First-principles data

Compound & System & Functional & Remark & Result \\
\hline
(Nd, H) co-doped anatase TiO$_2$ (1 Nd_Ti + 1 H_i in 16 f.u.) & min-energy config. found, stress = 0, SG Pm & r2SCAN+rVV10 & not checked against measurements & mean distance between titanium and its coordinating neighbours 1.939 Å; effective number of nearest neighbors around Ti 5.7; mean distance between neodymium and its coordinating neighbours 2.296 Å; effective number of nearest neighbors around Nd 5.9; mean distance between hydrogen and its coordinating neighbours 0.971 Å; effective number of nearest neighbors around H 1 \\
anatase TiO$_2$/ZrO$_2$ (001) superlattice & C2 phase, 5/1 stacking of cation planes, no applied stress & r2SCAN+rVV10 & not checked against measurements & mean distance between titanium and its coordinating neighbours 1.952 Å; minimum bond length around Ti 1.898 Å; effective number of nearest neighbors around Ti 6; largest deviation of Ti from its ideal lattice site 0.19 Å; mean distance between zirconium and its coordinating neighbours 2.050 Å; minimum bond length around Zr 2.009 Å \\
anatase TiO$_2$ co-doped with 1 In on Ti and 1 Cl on O sites per 16 formula units & min-energy config. found, stress = 0, SG Pm & r2SCAN+rVV10 & not checked against measurements & mean distance between titanium and its coordinating neighbours 1.946 Å; effective number of nearest neighbors around Ti 5.7; mean distance between indium and its coordinating neighbours 2.108 Å; effective number of nearest neighbors around In 5.2 \\
rutile-structured TiO$_2$ with Ti-site co-substitution of 1 In and 1 Ta per 16-f.u. supercell & most stable configuration found, cell and ions fully relaxed, Cm symmetry & r2SCAN+rVV10 & not checked against measurements; the rutile cell can't hold a distortion that may lower it & mean distance between titanium and its coordinating neighbours 1.956 Å; minimum bond length around Ti 1.846 Å; effective number of nearest neighbors around Ti 5.9; largest deviation of Ti from its ideal lattice site 0.08 Å; mean distance between indium and its coordinating neighbours 2.111 Å; minimum bond length around In 2.100 Å \\